formula; space group; system; functional; remark; result
YScAl4N6; Cm; -; DFT-PBEsol; -; directionally averaged hole effective mass (harmonic mean) 1.482 m_0
TiFe3Co2; Cmmm; -; EAM (force field); -; cell volume per atom 12.2 A^3/atom
rhombohedral perovskite CsGeI3; -; +1% equibiaxial strain in (11-20), other strain components zero; DFT-PBEsol; -; "directionally averaged hole effective mass (harmonic mean) 0.157 m_0; average in-plane stress (tensile positive) 0.294 GPa"
Pb2SbNbO6; Amm2; +1.6% biaxial strain in the (001) plane; SevenNet-0 (machine-learned potential); -; "strain energy Es 4.686 meV atom⁻¹; average in-plane stress (tensile positive) 2.750 GPa"
Si2N2O; Cmc21; -; PBE+D3; -; directionally averaged hole effective mass (harmonic mean) 2.377 m_0
In5Ga3Se5S3; Pm; -; PBE+D3(BJ); -; E_form -0.53 eV per atom
La2RuAlO6; I4/m; -; AM05; -; magnetic moment per atom 0.10 μB/atom
TaW3S8; Cm; (100) biaxial strain, ε = -1%; DFT (LDA); doubtful; N(E) within ~0.4 eV of EF 0.228 states/eV per atom